Calculated properties

formula  symmetry  functional  remark  enthalpy of mixing ΔH_mix from the P-3m1 end members Na3LaAs2 and Na3LuAs2 [meV atom⁻¹]
Na6LaLuAs4  C2/m  DFT-HSE06  doubtful: it includes the strain energy of another functional's geometry  9.780